Q: What does DFT (r2SCAN) give for Cu2S4SiSr (001) (I-42m, No. 121) (terminated by a half layer of Cu over 2 S)?
A: The surface relaxation Δz of the outer Cu atoms (relative to the slab center, outward positive) is -0.87 Å.

Task: estimate the r2SCAN+rVV10 result for C10H12Br4N2Pb (010) (C2/m, No. 12) (terminated by 2 H over 2 C, C2H2, 2 C and N2H2Br2).
Answer: surface relaxation Δz of the outer H atoms (relative to the slab center, outward positive) -0.09 Å

Task: estimate the r2SCAN+rVV10 result for the (210) surface plane of BaPtAs (barium platinum arsenide) (P2_13, No. 198) (terminated by Pt over Pt and BaAs).
Answer: surface relaxation Δz of the outer Pt atoms (relative to the slab center, outward positive) -0.81 Å

Task: estimate the r2SCAN+rVV10 result for the (011) surface plane of SrLaGaS4 (strontium lanthanum gallium sulfide) (P2_1/m, No. 11) (terminated by S over Sr).
Answer: surface relaxation Δz of the outer S atoms (relative to the slab center, outward positive) -0.21 Å

Q: What does DFT (r2SCAN) give for In3S3Se (110) (I-43m, No. 217) (terminated by a half layer of In2Se2S2 over In3S3Se)?
A: The surface relaxation Δz of the outer In atoms (relative to the slab center, outward positive) is -0.32 Å, the surface relaxation Δz of the outer Se atoms (relative to the slab center, outward positive) is 0.32 Å and the surface relaxation Δz of the outer S atoms (relative to the slab center, outward positive) is 0.25 Å.

Task: estimate the r2SCAN+rVV10 result for the (010) surface plane of Ba3P4 (barium phosphide) (Fdd2, No. 43) (terminated by BaP over BaP2).
Answer: surface relaxation Δz of the outer P atoms (relative to the slab center, outward positive) -0.04 Å and surface relaxation Δz of the outer Ba atoms (relative to the slab center, outward positive) 0.02 Å

Q: What does DFT (r2SCAN) give for the (001) surface plane of RbLaF4 (rubidium lanthanum fluoride) (Pnma, No. 62) (terminated by Rb over F)?
A: The surface relaxation Δz of the outer Rb atoms (relative to the slab center, outward positive) is -0.13 Å.

Q: What does r2SCAN+rVV10 give for the (10-10) surface of wurtzite CuI (P63mc) (ending in CuI over CuI)?
A: The surface relaxation Δz of the outer Cu atoms (relative to the slab center, outward positive) is -0.86 Å and the surface relaxation Δz of the outer I atoms (relative to the slab center, outward positive) is 0.14 Å.

Task: estimate the DFT (r2SCAN) result for the (101) surface plane of Sr-Hg compound SrHg2 (Imma, No. 74) (terminated by Sr over 2 Hg).
Answer: surface relaxation Δz of the outer Sr atoms (relative to the slab center, outward positive) -0.42 Å

Q: What does r2SCAN+U give for the (110) surface plane of Ca2Mn3O8 (calcium manganese oxide) (C2/m, No. 12) (terminated by O over O and Ca)?
A: The surface relaxation Δz of the outer O atoms (relative to the slab center, outward positive) is -0.15 Å.

Task: estimate the DFT (r2SCAN) result for AgBHg2S4 (010) (Pmn2_1, No. 31) (terminated by 2 S over 2 Hg).
Answer: surface relaxation Δz of the outer S atoms (relative to the slab center, outward positive) 0.13 Å

Q: What does r2SCAN+rVV10 give for AsSiTe3 (10-14) (R-3, No. 148) (terminated by Te over AsTe and Si)?
A: The surface relaxation Δz of the outer Te atoms (relative to the slab center, outward positive) is -0.02 Å.

Task: estimate the DFT (r2SCAN) result for the (001) surface plane of Y-Ir compound Y3Ir2 (I4/mcm, No. 140) (terminated by a half layer of YIr over 4 Y).
Answer: surface relaxation Δz of the outer Y atoms (relative to the slab center, outward positive) -0.15 Å and surface relaxation Δz of the outer Ir atoms (relative to the slab center, outward positive) -0.38 Å

Q: What does DFT (r2SCAN) give for lead aluminate (100) (Ama2, No. 40) (terminated by a half layer of PbO over AlO)?
A: The surface relaxation Δz of the outer Pb atoms (relative to the slab center, outward positive) is -0.19 Å and the surface relaxation Δz of the outer O atoms (relative to the slab center, outward positive) is 0.01 Å.

Q: What does DFT (r2SCAN) give for the (10-10) surface of CaCdSn (P-62m) (ending in Ca over Sn)?
A: The surface relaxation Δz of the outer Ca atoms (relative to the slab center, outward positive) is -0.10 Å.

Task: estimate the r2SCAN+U result for AlCrO6Sb (110) (P4_2nm, No. 102) (terminated by 3 O over Al2Cr2Sb2O6).
Answer: surface relaxation Δz of the outer O atoms (relative to the slab center, outward positive) -0.01 Å

Task: estimate the DFT (r2SCAN) result for spinel MgO4Rh2 (111) (terminated by a half layer of Rh over Mg).
Answer: surface relaxation Δz of the outer Rh atoms (relative to the slab center, outward positive) 0.06 Å

Q: What does r2SCAN+rVV10 give for As3Ba3OTa (001) (Pnma, No. 62) (terminated by Ba3As over 2 As)?
A: The surface relaxation Δz of the outer As atoms (relative to the slab center, outward positive) is 0.05 Å.

Task: estimate the DFT (r2SCAN) result for the (130) surface plane of VCr2C2 (vanadium chromium carbide) (Cmcm, No. 63) (terminated by V over C).
Answer: surface relaxation Δz of the outer V atoms (relative to the slab center, outward positive) -0.14 Å

Task: estimate the DFT (r2SCAN) result for palladium selenate (11-1) (C2/c, No. 15) (terminated by SeO2 over O).
Answer: surface relaxation Δz of the outer Se atoms (relative to the slab center, outward positive) -0.16 Å

Task: estimate the r2SCAN+U result for H3O8VY3 (12-1) (P2_1/m, No. 11) (terminated by H (out of O3H2) over OH, O3H (out of O3H2) and VO).
Answer: surface relaxation Δz of the outer H atoms (relative to the slab center, outward positive) 0.03 Å

Task: estimate the DFT (r2SCAN) result for B2 GaRu (100) (terminated by a half layer of Ga over Ru).
Answer: surface relaxation Δz of the outer Ga atoms (relative to the slab center, outward positive) -0.25 Å

Q: What does r2SCAN+U give for the (11-1) surface plane of LiCoF4 (lithium cobalt fluoride) (P2_1/c, No. 14) (terminated by F over LiCoF2)?
A: The surface relaxation Δz of the outer F atoms (relative to the slab center, outward positive) is -0.04 Å.

Q: What does DFT (r2SCAN) give for B2C2Er (101) (P4/mbm, No. 127) (terminated by a half layer of Er over BC)?
A: The surface relaxation Δz of the outer Er atoms (relative to the slab center, outward positive) is -0.20 Å.

Q: What does DFT (r2SCAN) give for the (211) surface plane of YNi4As2 (yttrium nickel arsenide) (P4_2/mnm, No. 136) (terminated by Ni over NiAs)?
A: The surface relaxation Δz of the outer Ni atoms (relative to the slab center, outward positive) is -0.30 Å.

Task: estimate the DFT (r2SCAN) result for PoTi (10-10) (P6_3/mmc, No. 194) (terminated by Po over 2 Ti).
Answer: surface relaxation Δz of the outer Po atoms (relative to the slab center, outward positive) 0.16 Å

Q: What does r2SCAN+rVV10 give for CuS3Sb (11-20) (R-3, No. 148) (terminated by S over 2 S and Cu2Sb2)?
A: The surface relaxation Δz of the outer S atoms (relative to the slab center, outward positive) is 0.00 Å.

Q: What does DFT (r2SCAN) give for the (112) surface of tetragonal scheelite BiVO4 (I41/a) (ending in O over O)?
A: The surface relaxation Δz of the outer O atoms (relative to the slab center, outward positive) is -0.16 Å.

Task: estimate the DFT (r2SCAN) result for the (100) surface plane of Ba3Ga4Si2 (barium gallium silicide) (C2/m, No. 12) (terminated by a half layer of Ba over Ga and Si).
Answer: surface relaxation Δz of the outer Ba atoms (relative to the slab center, outward positive) -0.19 Å

Q: What does DFT (r2SCAN) give for hP16-tungsten triboride (0001) (P6_3/mmc, No. 194) (terminated by a half layer of W over 3 B)?
A: The surface relaxation Δz of the outer W atoms (relative to the slab center, outward positive) is -0.25 Å.

Task: estimate the r2SCAN+rVV10 result for the (102) surface of SrSnF4 (P4/nmm) (ending in F over F and F).
Answer: surface relaxation Δz of the outer F atoms (relative to the slab center, outward positive) -0.24 Å

Q: What does r2SCAN+rVV10 give for the (100) surface plane of smirnite (Bi2O5Te) (terminated by 2 O over Bi)?
A: The surface relaxation Δz of the outer O atoms (relative to the slab center, outward positive) is -0.10 Å.